[r2SCAN meta-GGA] tetragonal MgPd5In4 (P4/mmm, no. 123): interband part of Im ε(ω) at a photon energy of 3 eV = 7.8, interband part of Im ε(ω) at a photon energy of 5 eV = 6.2
[r2SCAN meta-GGA] rhombohedral MnCo2Al4 (R-3m, no. 166): interband part of Im ε(ω) at a photon energy of 0.5 eV = 25, interband part of Im ε(ω) at a photon energy of 0.75 eV = 27, interband part of Im ε(ω) at a photon energy of 1 eV = 23, interband part of Im ε(ω) at a photon energy of 1.25 eV = 29, interband part of Im ε(ω) at a photon energy of 1.5 eV = 23, interband part of Im ε(ω) at a photon energy of 2 eV = 16
[r2SCAN meta-GGA] VMnFeSi (F-43m): interband part of Im ε(ω) at a photon energy of 3 eV = 40, interband part of Im ε(ω) at a photon energy of 5 eV = 9.9
[r2SCAN meta-GGA] cubic MgZn4Ga (F-43m, no. 216): interband part of Im ε(ω) at a photon energy of 0.5 eV = 133, interband part of Im ε(ω) at a photon energy of 0.75 eV = 160, interband part of Im ε(ω) at a photon energy of 1 eV = 96, interband part of Im ε(ω) at a photon energy of 1.25 eV = 67, interband part of Im ε(ω) at a photon energy of 1.5 eV = 45, interband part of Im ε(ω) at a photon energy of 2 eV = 19
[r2SCAN meta-GGA] tetragonal LaPtGeO (P4/nmm, no. 129): interband part of Im ε(ω) at a photon energy of 0.5 eV = 7.0, interband part of Im ε(ω) at a photon energy of 0.75 eV = 9.1, interband part of Im ε(ω) at a photon energy of 1 eV = 11, interband part of Im ε(ω) at a photon energy of 1.25 eV = 3.3, interband part of Im ε(ω) at a photon energy of 1.5 eV = 2.2, interband part of Im ε(ω) at a photon energy of 2 eV = 4.8
[r2SCAN meta-GGA] orthorhombic CaCo2B6 (Immm, no. 71): interband part of Im ε(ω) at a photon energy of 0.5 eV = 19, interband part of Im ε(ω) at a photon energy of 0.75 eV = 19, interband part of Im ε(ω) at a photon energy of 1 eV = 38, interband part of Im ε(ω) at a photon energy of 1.25 eV = 34, interband part of Im ε(ω) at a photon energy of 1.5 eV = 30, interband part of Im ε(ω) at a photon energy of 2 eV = 15
[r2SCAN meta-GGA] cubic MoMnRhSi (F-43m, no. 216): interband part of Im ε(ω) at a photon energy of 0.5 eV = 8.7, interband part of Im ε(ω) at a photon energy of 0.75 eV = 15, interband part of Im ε(ω) at a photon energy of 1 eV = 19, interband part of Im ε(ω) at a photon energy of 1.25 eV = 13, interband part of Im ε(ω) at a photon energy of 1.5 eV = 21, interband part of Im ε(ω) at a photon energy of 2 eV = 31
[r2SCAN meta-GGA] ZrTaSn (P4/nmm): interband part of Im ε(ω) at a photon energy of 0.5 eV = 49, interband part of Im ε(ω) at a photon energy of 0.75 eV = 38, interband part of Im ε(ω) at a photon energy of 1 eV = 32, interband part of Im ε(ω) at a photon energy of 1.25 eV = 28, interband part of Im ε(ω) at a photon energy of 1.5 eV = 22, interband part of Im ε(ω) at a photon energy of 2 eV = 18